First-principles data

Q: What does TASK give for oxygen interstitial close to the amorphous HfO₂/amorphous SiO₂ interface (1.0 Å into amorphous HfO₂ from interface 2, bonded to 2 Hf + 1 O at charge +2 and to 2 Hf + 1 Si at charge -2) (remark: one site in one model; shallow levels aren't counted; the defect moves or rebonds away from this site)?
A: The stable charge state at the a-HfO₂ VBM is 2 e and the stable charge state with the Fermi level at the conduction band minimum of a-HfO₂ is -2 e.